Relaxed structures from a DFT study of the Mo vacancy on Si-terminated C11b MoSi2(101)

They can include metastable forms and reference structures, such as a clean host or a free molecule. Learned potentials proposed many of the starting structures, and made any amorphous part.

A slab (Mo44Si105), relaxed in r2SCAN with the first 60 atoms held:
149
Lattice="8.0044 -12.6725 0 8.0044 12.6725 0 0 0 24" pbc="T T F"
Si 4.803 -6.606 6.5
Si 8.004 -6.606 6.5
Si 11.206 -6.606 6.5
Si 3.202 -2.382 6.5
Si 6.404 -2.382 6.5
Si 9.605 -2.382 6.5
Si 12.807 -2.382 6.5
Si 1.601 1.842 6.5
Si 4.803 1.842 6.5
Si 8.004 1.842 6.5
Si 11.206 1.842 6.5
Si 14.408 1.842 6.5
Si 6.404 6.066 6.5
Si 9.605 6.066 6.5
Si 8.004 10.29 6.5
Si 6.404 -8.447 7.476
Si 9.605 -8.447 7.476
Si 4.803 -4.223 7.476
Si 8.004 -4.223 7.476
Si 11.206 -4.223 7.476
Si 0 0.001 7.476
Si 3.202 0.001 7.476
Si 6.404 0.001 7.476
Si 9.605 0.001 7.476
Si 12.807 0.001 7.476
Si 4.803 4.225 7.476
Si 8.004 4.225 7.476
Si 11.206 4.225 7.476
Si 6.404 8.449 7.476
Si 9.605 8.449 7.476
Mo 8.004 -10.246 8.47
Mo 6.404 -6.022 8.47
Mo 9.605 -6.022 8.47
Mo 1.601 -1.797 8.47
Mo 4.803 -1.797 8.47
Mo 8.004 -1.797 8.47
Mo 11.206 -1.797 8.47
Mo 14.408 -1.797 8.47
Mo 3.202 2.427 8.47
Mo 6.404 2.427 8.47
Mo 9.605 2.427 8.47
Mo 12.807 2.427 8.47
Mo 4.803 6.651 8.47
Mo 8.004 6.651 8.47
Mo 11.206 6.651 8.47
Si 8.004 -7.82 9.463
Si 3.202 -3.596 9.463
Si 6.404 -3.596 9.463
Si 9.605 -3.596 9.463
Si 12.807 -3.596 9.463
Si 1.601 0.628 9.463
Si 4.803 0.629 9.463
Si 8.004 0.628 9.463
Si 11.206 0.628 9.463
Si 14.408 0.628 9.463
Si 3.202 4.853 9.463
Si 6.404 4.853 9.463
Si 9.605 4.853 9.463
Si 12.807 4.853 9.463
Si 8.004 9.077 9.463
Si 6.405 -9.638 10.44
Si 9.603 -9.637 10.442
Si 4.804 -5.42 10.442
Si 8.005 -5.42 10.444
Si 11.212 -5.415 10.449
Si 3.202 -1.196 10.436
Si 6.402 -1.202 10.436
Si 9.604 -1.197 10.434
Si 12.806 -1.178 10.426
Si 4.795 3.03 10.429
Si 8.009 3.032 10.427
Si 11.21 3.034 10.439
Si 6.404 7.261 10.428
Si 9.602 7.256 10.45
Si 8.008 11.489 10.437
Mo 8.001 -11.447 11.419
Mo 6.406 -7.226 11.424
Mo 9.616 -7.216 11.431
Mo 4.803 -3.003 11.415
Mo 8.005 -3.003 11.416
Mo 11.206 -2.997 11.425
Mo 3.202 1.229 11.416
Mo 6.399 1.226 11.408
Mo 9.604 1.231 11.408
Mo 12.806 1.226 11.422
Mo 11.201 5.449 11.423
Mo 4.803 5.462 11.419
Mo 8 5.457 11.416
Mo 6.41 9.67 11.418
Mo 9.603 9.677 11.415
Si 3.179 -4.803 12.45
Si 1.604 -0.568 12.439
Si 4.805 -0.579 12.43
Si 7.997 -0.576 12.422
Si 11.195 -0.553 12.437
Si 3.196 3.65 12.444
Si 6.397 3.619 12.418
Si 9.61 3.65 12.441
Si 8.008 -9.025 12.453
Si 6.409 -4.805 12.453
Si 9.625 -4.802 12.465
Si 12.839 -4.766 12.473
Si 14.421 -0.569 12.479
Si 12.805 3.646 12.45
Si 7.982 7.916 12.474
Si 12.819 -2.347 13.239
Si 6.409 5.947 13.307
Si 4.791 -6.634 13.429
Si 8.011 -6.634 13.442
Si 3.201 -2.398 13.41
Si 6.398 -2.41 13.411
Si 9.605 -2.404 13.389
Si 1.592 1.817 13.44
Si 4.809 1.826 13.428
Si 7.972 1.839 13.409
Si 11.214 1.824 13.43
Si 14.402 1.815 13.436
Si 8.014 10.309 13.362
Si 11.244 -6.605 13.483
Si 9.577 6.048 13.472
Mo 8.029 -12.594 14.322
Mo 6.397 -8.399 14.343
Mo 9.628 -8.387 14.34
Mo 4.786 -4.172 14.326
Mo 8.023 -4.169 14.336
Mo 6.402 0.049 14.323
Mo 12.776 -0.004 14.342
Mo 3.219 0.051 14.323
Mo 9.569 0.081 14.301
Mo 4.825 4.275 14.303
Mo 7.976 4.275 14.303
Mo 11.192 4.272 14.345
Mo 9.572 8.523 14.343
Mo 11.297 -4.109 14.399
Si 5.17 6.906 15.118
Si 7.681 6.961 15.091
Si 7.993 -10.179 15.243
Si 6.386 -5.926 15.232
Si 9.61 -5.92 15.233
Si 1.676 -1.734 15.215
Si 4.81 -1.716 15.236
Si 7.978 -1.716 15.247
Si 3.219 2.503 15.227
Si 9.568 2.499 15.211
Si 12.81 2.486 15.235
Si 11.216 6.735 15.238
Si 6.406 2.485 15.257
Si 10.813 -1.648 15.398
Si 13.003 -2.308 15.578

A slab (Mo44Si105), relaxed in r2SCAN with the first 60 atoms held:
149
Lattice="8.0044 -12.6725 0 8.0044 12.6725 0 0 0 24" pbc="T T F"
Si 4.803 -6.606 6.5
Si 8.004 -6.606 6.5
Si 11.206 -6.606 6.5
Si 3.202 -2.382 6.5
Si 6.404 -2.382 6.5
Si 9.605 -2.382 6.5
Si 12.807 -2.382 6.5
Si 1.601 1.842 6.5
Si 4.803 1.842 6.5
Si 8.004 1.842 6.5
Si 11.206 1.842 6.5
Si 14.408 1.842 6.5
Si 6.404 6.066 6.5
Si 9.605 6.066 6.5
Si 8.004 10.29 6.5
Si 6.404 -8.447 7.476
Si 9.605 -8.447 7.476
Si 4.803 -4.223 7.476
Si 8.004 -4.223 7.476
Si 11.206 -4.223 7.476
Si 0 0.001 7.476
Si 3.202 0.001 7.476
Si 6.404 0.001 7.476
Si 9.605 0.001 7.476
Si 12.807 0.001 7.476
Si 4.803 4.225 7.476
Si 8.004 4.225 7.476
Si 11.206 4.225 7.476
Si 6.404 8.449 7.476
Si 9.605 8.449 7.476
Mo 8.004 -10.246 8.47
Mo 6.404 -6.022 8.47
Mo 9.605 -6.022 8.47
Mo 1.601 -1.797 8.47
Mo 4.803 -1.797 8.47
Mo 8.004 -1.797 8.47
Mo 11.206 -1.797 8.47
Mo 14.408 -1.797 8.47
Mo 3.202 2.427 8.47
Mo 6.404 2.427 8.47
Mo 9.605 2.427 8.47
Mo 12.807 2.427 8.47
Mo 4.803 6.651 8.47
Mo 8.004 6.651 8.47
Mo 11.206 6.651 8.47
Si 8.004 -7.82 9.463
Si 3.202 -3.596 9.463
Si 6.404 -3.596 9.463
Si 9.605 -3.596 9.463
Si 12.807 -3.596 9.463
Si 1.601 0.628 9.463
Si 4.803 0.629 9.463
Si 8.004 0.628 9.463
Si 11.206 0.628 9.463
Si 14.408 0.628 9.463
Si 3.202 4.853 9.463
Si 6.404 4.853 9.463
Si 9.605 4.853 9.463
Si 12.807 4.853 9.463
Si 8.004 9.077 9.463
Si 6.399 -9.634 10.442
Si 9.608 -9.636 10.44
Si 4.801 -5.418 10.442
Si 8.002 -5.416 10.438
Si 11.21 -5.418 10.431
Si 6.397 -1.194 10.43
Si 9.608 -1.193 10.432
Si 12.838 -1.18 10.448
Si 4.796 3.024 10.44
Si 8.002 3.03 10.437
Si 11.217 3.028 10.444
Si 6.401 7.253 10.436
Si 9.607 7.252 10.437
Si 8.004 11.492 10.446
Si 3.176 -1.193 10.457
Mo 8.002 -11.427 11.395
Mo 6.404 -7.213 11.43
Mo 9.607 -7.212 11.416
Mo 4.794 -3 11.419
Mo 8.009 -3.002 11.414
Mo 11.216 -2.998 11.418
Mo 3.196 1.226 11.407
Mo 6.402 1.22 11.416
Mo 9.605 1.221 11.418
Mo 12.81 1.229 11.411
Mo 4.802 5.448 11.416
Mo 7.998 5.444 11.416
Mo 11.211 5.445 11.421
Mo 6.424 9.672 11.421
Mo 9.588 9.674 11.414
Si 8.001 -9.016 12.441
Si 3.178 -4.799 12.427
Si 9.629 -4.797 12.426
Si 12.818 -4.806 12.44
Si 4.771 -0.576 12.428
Si 8.008 -0.572 12.426
Si 11.217 -0.556 12.427
Si 3.177 3.63 12.442
Si 6.399 3.64 12.435
Si 9.608 3.642 12.442
Si 8.019 7.871 12.426
Si 6.397 -4.797 12.451
Si 1.532 -0.565 12.515
Si 12.83 3.634 12.456
Si 14.526 -0.546 12.56
Si 6.386 -2.389 13.349
Si 12.844 -2.351 13.254
Si 4.807 -6.624 13.441
Si 8.001 -6.605 13.434
Si 11.223 -6.629 13.401
Si 9.619 -2.41 13.398
Si 4.771 1.816 13.413
Si 7.995 1.826 13.421
Si 11.223 1.812 13.424
Si 6.399 6.04 13.422
Si 9.593 6.045 13.419
Si 8.017 10.267 13.445
Si 3.129 -2.392 13.466
Si 1.511 1.748 13.452
Si 14.488 1.763 13.465
Mo 9.602 -8.367 14.329
Mo 8.009 -4.163 14.343
Mo 6.394 0.04 14.317
Mo 9.605 0.041 14.322
Mo 12.792 0.035 14.339
Mo 3.219 0.073 14.317
Mo 4.793 4.264 14.322
Mo 7.995 4.264 14.327
Mo 11.212 4.264 14.333
Mo 9.592 8.439 14.312
Mo 6.382 8.462 14.337
Mo 6.417 -8.388 14.358
Mo 4.802 -4.175 14.361
Mo 11.24 -4.15 14.362
Si 8.051 -10.077 15.241
Si 9.686 -5.931 15.204
Si 4.822 -1.708 15.205
Si 7.971 -1.692 15.213
Si 3.16 2.48 15.226
Si 6.387 2.505 15.224
Si 9.601 2.489 15.229
Si 12.813 2.485 15.209
Si 11.157 6.701 15.211
Si 6.399 -5.955 15.339
Si 4.818 6.666 15.259
Si 7.96 6.704 15.256
Si 10.984 -1.706 15.355
Si 13.249 -2.31 15.562
Si 6.414 -3.512 16.189

A slab (Mo44Si105), relaxed in r2SCAN with the first 60 atoms held:
149
Lattice="8.0044 -12.6725 0 8.0044 12.6725 0 0 0 24" pbc="T T F"
Si 4.803 -6.606 6.5
Si 8.004 -6.606 6.5
Si 11.206 -6.606 6.5
Si 3.202 -2.382 6.5
Si 6.404 -2.382 6.5
Si 9.605 -2.382 6.5
Si 12.807 -2.382 6.5
Si 1.601 1.842 6.5
Si 4.803 1.842 6.5
Si 8.004 1.842 6.5
Si 11.206 1.842 6.5
Si 14.408 1.842 6.5
Si 6.404 6.066 6.5
Si 9.605 6.066 6.5
Si 8.004 10.29 6.5
Si 6.404 -8.447 7.476
Si 9.605 -8.447 7.476
Si 4.803 -4.223 7.476
Si 8.004 -4.223 7.476
Si 11.206 -4.223 7.476
Si 0 0.001 7.476
Si 3.202 0.001 7.476
Si 6.404 0.001 7.476
Si 9.605 0.001 7.476
Si 12.807 0.001 7.476
Si 4.803 4.225 7.476
Si 8.004 4.225 7.476
Si 11.206 4.225 7.476
Si 6.404 8.449 7.476
Si 9.605 8.449 7.476
Mo 8.004 -10.246 8.47
Mo 6.404 -6.022 8.47
Mo 9.605 -6.022 8.47
Mo 1.601 -1.797 8.47
Mo 4.803 -1.797 8.47
Mo 8.004 -1.797 8.47
Mo 11.206 -1.797 8.47
Mo 14.408 -1.797 8.47
Mo 3.202 2.427 8.47
Mo 6.404 2.427 8.47
Mo 9.605 2.427 8.47
Mo 12.807 2.427 8.47
Mo 4.803 6.651 8.47
Mo 8.004 6.651 8.47
Mo 11.206 6.651 8.47
Si 8.004 -7.82 9.463
Si 3.202 -3.596 9.463
Si 6.404 -3.596 9.463
Si 9.605 -3.596 9.463
Si 12.807 -3.596 9.463
Si 1.601 0.628 9.463
Si 4.803 0.629 9.463
Si 8.004 0.628 9.463
Si 11.206 0.628 9.463
Si 14.408 0.628 9.463
Si 3.202 4.853 9.463
Si 6.404 4.853 9.463
Si 9.605 4.853 9.463
Si 12.807 4.853 9.463
Si 8.004 9.077 9.463
Si 6.389 -9.632 10.431
Si 9.618 -9.62 10.421
Si 4.806 -5.42 10.438
Si 8 -5.421 10.437
Si 11.21 -5.416 10.449
Si 3.209 -1.2 10.444
Si 6.396 -1.203 10.435
Si 9.592 -1.202 10.434
Si 12.797 -1.194 10.438
Si 4.802 3.028 10.425
Si 8.004 3.025 10.429
Si 11.2 3.035 10.432
Si 9.613 7.249 10.449
Si 6.404 7.27 10.431
Si 8.023 11.487 10.429
Mo 8.015 -11.421 11.389
Mo 6.403 -7.231 11.421
Mo 9.614 -7.215 11.421
Mo 4.792 -3.002 11.428
Mo 8.001 -3.007 11.41
Mo 11.208 -2.998 11.438
Mo 3.197 1.23 11.417
Mo 6.396 1.225 11.409
Mo 9.598 1.229 11.404
Mo 12.802 1.212 11.433
Mo 11.212 5.44 11.421
Mo 4.804 5.466 11.423
Mo 7.997 5.46 11.414
Mo 9.612 9.676 11.401
Mo 6.426 9.684 11.494
Si 14.455 -0.496 12.31
Si 8.002 -9.022 12.434
Si 3.208 -4.823 12.444
Si 9.595 -4.809 12.447
Si 4.794 -0.59 12.44
Si 7.976 -0.582 12.419
Si 11.165 -0.565 12.429
Si 1.64 -0.526 12.43
Si 6.395 3.613 12.426
Si 3.215 3.665 12.432
Si 9.603 3.653 12.44
Si 6.399 -4.812 12.452
Si 12.816 -4.779 12.479
Si 12.818 3.625 12.46
Si 8.009 7.853 12.467
Si 12.735 -2.389 13.328
Si 6.411 5.937 13.316
Si 4.814 -6.666 13.43
Si 7.997 -6.648 13.429
Si 6.389 -2.428 13.41
Si 9.574 -2.411 13.405
Si 4.789 1.813 13.44
Si 7.975 1.832 13.414
Si 11.154 1.842 13.409
Si 14.435 1.766 13.443
Si 1.595 1.873 13.363
Si 8.27 10.143 13.355
Si 11.226 -6.609 13.485
Si 3.134 -2.404 13.534
Si 9.598 6.032 13.472
Mo 9.626 -8.392 14.325
Mo 4.796 -4.205 14.35
Mo 8.009 -4.195 14.337
Mo 6.389 0.039 14.33
Mo 3.184 0.104 14.344
Mo 9.544 0.062 14.303
Mo 4.821 4.274 14.31
Mo 7.974 4.267 14.305
Mo 11.199 4.25 14.338
Mo 9.637 8.386 14.347
Mo 6.431 -8.488 14.353
Mo 11.219 -4.143 14.397
Mo 12.698 0.048 14.361
Mo 14.732 -1.298 14.621
Si 0.75 0.235 15.104
Si 5.149 6.905 15.123
Si 7.627 6.97 15.098
Si 9.573 -5.955 15.247
Si 4.85 -1.736 15.215
Si 3.207 2.502 15.234
Si 9.568 2.493 15.232
Si 6.401 -5.973 15.256
Si 7.974 -1.736 15.253
Si 6.391 2.486 15.253
Si 12.745 2.451 15.265
Si 11.294 6.656 15.265
Si 8.114 -10.05 15.37
Si 10.871 -1.645 15.386
Si 12.945 -2.716 15.675

A slab (Mo44Si105), relaxed in r2SCAN with the first 60 atoms held:
149
Lattice="8.0044 -12.6725 0 8.0044 12.6725 0 0 0 24" pbc="T T F"
Si 4.803 -6.606 6.5
Si 8.004 -6.606 6.5
Si 11.206 -6.606 6.5
Si 3.202 -2.382 6.5
Si 6.404 -2.382 6.5
Si 9.605 -2.382 6.5
Si 12.807 -2.382 6.5
Si 1.601 1.842 6.5
Si 4.803 1.842 6.5
Si 8.004 1.842 6.5
Si 11.206 1.842 6.5
Si 14.408 1.842 6.5
Si 6.404 6.066 6.5
Si 9.605 6.066 6.5
Si 8.004 10.29 6.5
Si 6.404 -8.447 7.476
Si 9.605 -8.447 7.476
Si 4.803 -4.223 7.476
Si 8.004 -4.223 7.476
Si 11.206 -4.223 7.476
Si 0 0.001 7.476
Si 3.202 0.001 7.476
Si 6.404 0.001 7.476
Si 9.605 0.001 7.476
Si 12.807 0.001 7.476
Si 4.803 4.225 7.476
Si 8.004 4.225 7.476
Si 11.206 4.225 7.476
Si 6.404 8.449 7.476
Si 9.605 8.449 7.476
Mo 8.004 -10.246 8.47
Mo 6.404 -6.022 8.47
Mo 9.605 -6.022 8.47
Mo 1.601 -1.797 8.47
Mo 4.803 -1.797 8.47
Mo 8.004 -1.797 8.47
Mo 11.206 -1.797 8.47
Mo 14.408 -1.797 8.47
Mo 3.202 2.427 8.47
Mo 6.404 2.427 8.47
Mo 9.605 2.427 8.47
Mo 12.807 2.427 8.47
Mo 4.803 6.651 8.47
Mo 8.004 6.651 8.47
Mo 11.206 6.651 8.47
Si 8.004 -7.82 9.463
Si 3.202 -3.596 9.463
Si 6.404 -3.596 9.463
Si 9.605 -3.596 9.463
Si 12.807 -3.596 9.463
Si 1.601 0.628 9.463
Si 4.803 0.629 9.463
Si 8.004 0.628 9.463
Si 11.206 0.628 9.463
Si 14.408 0.628 9.463
Si 3.202 4.853 9.463
Si 6.404 4.853 9.463
Si 9.605 4.853 9.463
Si 12.807 4.853 9.463
Si 8.004 9.077 9.463
Si 6.407 -9.65 10.437
Si 9.607 -9.625 10.427
Si 4.805 -5.415 10.432
Si 8.003 -5.419 10.432
Si 11.21 -5.419 10.444
Si 3.208 -1.184 10.447
Si 9.604 -1.197 10.435
Si 12.814 -1.196 10.435
Si 4.808 3.044 10.438
Si 7.996 3.029 10.44
Si 11.206 3.027 10.432
Si 6.404 7.255 10.446
Si 9.603 7.256 10.435
Si 6.372 -1.183 10.452
Si 8.03 11.479 10.457
Mo 8.004 -11.445 11.418
Mo 6.402 -7.221 11.41
Mo 9.603 -7.217 11.423
Mo 4.785 -3.002 11.422
Mo 7.996 -3.001 11.422
Mo 11.205 -3.006 11.42
Mo 3.211 1.243 11.398
Mo 6.407 1.233 11.408
Mo 9.606 1.219 11.415
Mo 12.807 1.219 11.413
Mo 11.208 5.446 11.41
Mo 4.801 5.455 11.437
Mo 8.002 5.45 11.418
Mo 6.417 9.677 11.433
Mo 9.62 9.683 11.418
Si 7.997 -9.012 12.434
Si 3.18 -4.793 12.424
Si 6.392 -4.808 12.445
Si 9.584 -4.806 12.433
Si 7.996 -0.558 12.425
Si 11.207 -0.577 12.434
Si 14.441 -0.577 12.447
Si 9.603 3.644 12.431
Si 12.797 3.641 12.417
Si 6.409 3.652 12.445
Si 8.028 7.874 12.43
Si 12.812 -4.806 12.462
Si 1.696 -0.562 12.529
Si 3.219 3.651 12.488
Si 4.659 -0.538 12.604
Si 1.614 1.862 13.228
Si 6.369 -2.35 13.256
Si 4.768 -6.614 13.405
Si 8.003 -6.64 13.412
Si 9.59 -2.419 13.405
Si 12.82 -2.398 13.362
Si 4.836 1.847 13.368
Si 7.998 1.813 13.419
Si 11.206 1.818 13.405
Si 14.428 1.806 13.402
Si 9.62 6.048 13.419
Si 11.199 -6.637 13.47
Si 3.192 -2.405 13.454
Si 6.388 6.034 13.461
Si 8.095 10.293 13.481
Mo 6.359 -8.382 14.301
Mo 9.573 -8.444 14.334
Mo 4.811 -4.207 14.343
Mo 6.428 0.043 14.344
Mo 9.6 0.032 14.322
Mo 12.822 0.039 14.333
Mo 4.825 4.281 14.342
Mo 8.019 4.259 14.332
Mo 11.208 4.262 14.327
Mo 9.613 8.433 14.315
Mo 8.052 -12.547 14.374
Mo 7.975 -4.169 14.368
Mo 11.193 -4.175 14.352
Mo 6.404 8.502 14.375
Si 6.364 -6.008 15.23
Si 9.527 -5.973 15.228
Si 11.229 -1.697 15.219
Si 14.408 -1.688 15.188
Si 6.463 2.464 15.22
Si 9.62 2.482 15.24
Si 12.774 2.495 15.242
Si 8.057 6.696 15.216
Si 4.798 6.686 15.349
Si 11.24 6.696 15.27
Si 7.701 -10.052 15.371
Si 8.215 -1.717 15.358
Si 5.926 -2.287 15.557
Si 1.829 1.809 15.554
Si 12.788 -3.526 16.187

A slab (Mo44Si105), relaxed in r2SCAN with the first 60 atoms held:
149
Lattice="8.0044 -12.6725 0 8.0044 12.6725 0 0 0 24" pbc="T T F"
Si 4.803 -6.606 6.5
Si 8.004 -6.606 6.5
Si 11.206 -6.606 6.5
Si 3.202 -2.382 6.5
Si 6.404 -2.382 6.5
Si 9.605 -2.382 6.5
Si 12.807 -2.382 6.5
Si 1.601 1.842 6.5
Si 4.803 1.842 6.5
Si 8.004 1.842 6.5
Si 11.206 1.842 6.5
Si 14.408 1.842 6.5
Si 6.404 6.066 6.5
Si 9.605 6.066 6.5
Si 8.004 10.29 6.5
Si 6.404 -8.447 7.476
Si 9.605 -8.447 7.476
Si 4.803 -4.223 7.476
Si 8.004 -4.223 7.476
Si 11.206 -4.223 7.476
Si 0 0.001 7.476
Si 3.202 0.001 7.476
Si 6.404 0.001 7.476
Si 9.605 0.001 7.476
Si 12.807 0.001 7.476
Si 4.803 4.225 7.476
Si 8.004 4.225 7.476
Si 11.206 4.225 7.476
Si 6.404 8.449 7.476
Si 9.605 8.449 7.476
Mo 8.004 -10.246 8.47
Mo 6.404 -6.022 8.47
Mo 9.605 -6.022 8.47
Mo 1.601 -1.797 8.47
Mo 4.803 -1.797 8.47
Mo 8.004 -1.797 8.47
Mo 11.206 -1.797 8.47
Mo 14.408 -1.797 8.47
Mo 3.202 2.427 8.47
Mo 6.404 2.427 8.47
Mo 9.605 2.427 8.47
Mo 12.807 2.427 8.47
Mo 4.803 6.651 8.47
Mo 8.004 6.651 8.47
Mo 11.206 6.651 8.47
Si 8.004 -7.82 9.463
Si 3.202 -3.596 9.463
Si 6.404 -3.596 9.463
Si 9.605 -3.596 9.463
Si 12.807 -3.596 9.463
Si 1.601 0.628 9.463
Si 4.803 0.629 9.463
Si 8.004 0.628 9.463
Si 11.206 0.628 9.463
Si 14.408 0.628 9.463
Si 3.202 4.853 9.463
Si 6.404 4.853 9.463
Si 9.605 4.853 9.463
Si 12.807 4.853 9.463
Si 8.004 9.077 9.463
Si 6.399 -9.636 10.426
Si 9.611 -9.631 10.429
Si 4.808 -5.416 10.428
Si 7.993 -5.419 10.427
Si 11.2 -5.421 10.438
Si 3.228 -1.197 10.419
Si 6.402 -1.195 10.434
Si 9.594 -1.197 10.436
Si 12.797 -1.206 10.447
Si 4.81 3.04 10.429
Si 8.003 3.024 10.435
Si 11.196 3.027 10.428
Si 9.617 7.243 10.424
Si 6.398 7.271 10.437
Si 8.004 11.483 10.438
Mo 6.398 -7.229 11.406
Mo 9.597 -7.227 11.412
Mo 4.79 -2.997 11.422
Mo 7.994 -2.999 11.406
Mo 11.198 -2.991 11.43
Mo 3.205 1.247 11.408
Mo 6.391 1.232 11.414
Mo 9.602 1.227 11.409
Mo 12.819 1.208 11.429
Mo 11.2 5.447 11.416
Mo 4.809 5.475 11.447
Mo 7.993 5.472 11.428
Mo 9.632 9.661 11.382
Mo 8.008 -11.457 11.467
Mo 6.427 9.671 11.479
Si 7.997 -9.017 12.445
Si 3.225 -4.821 12.425
Si 6.392 -4.802 12.44
Si 9.559 -4.807 12.409
Si 12.748 -4.79 12.422
Si 4.796 -0.586 12.443
Si 7.986 -0.574 12.435
Si 14.412 -0.561 12.393
Si 1.735 -0.503 12.371
Si 6.404 3.634 12.443
Si 9.598 3.64 12.436
Si 3.215 3.674 12.447
Si 12.772 3.673 12.421
Si 8.042 7.854 12.395
Si 11.184 -0.565 12.457
Si 8.469 10.243 13.322
Si 4.799 -6.635 13.415
Si 7.988 -6.635 13.413
Si 6.384 -2.416 13.418
Si 9.562 -2.399 13.426
Si 12.672 -2.436 13.415
Si 4.786 1.825 13.43
Si 7.996 1.83 13.425
Si 11.19 1.817 13.434
Si 1.643 1.857 13.409
Si 14.299 1.937 13.36
Si 6.45 5.998 13.393
Si 9.603 6.03 13.444
Si 11.181 -6.621 13.457
Si 3.158 -2.422 13.57
Mo 6.378 -8.4 14.328
Mo 9.595 -8.42 14.337
Mo 4.787 -4.2 14.343
Mo 7.989 -4.191 14.319
Mo 11.117 -4.195 14.345
Mo 6.378 0.048 14.32
Mo 3.229 0.083 14.316
Mo 9.574 0.053 14.324
Mo 12.801 0.092 14.349
Mo 8.007 4.201 14.313
Mo 4.823 4.306 14.35
Mo 11.195 4.251 14.336
Mo 9.615 8.372 14.348
Si 7.797 -12.298 14.453
Mo 14.683 -1.914 14.6
Si 7.118 8.13 14.768
Si 4.852 -1.735 15.247
Si 7.974 -1.716 15.246
Si 6.39 2.481 15.249
Si 11.295 6.659 15.242
Si 4.92 6.818 15.224
Si 9.528 -5.976 15.26
Si 6.405 -5.95 15.255
Si 11.112 -1.67 15.273
Si 3.213 2.494 15.268
Si 9.618 2.476 15.251
Si 12.75 2.476 15.286
Si 7.97 -9.971 15.361
Si 13.06 -3.407 15.705
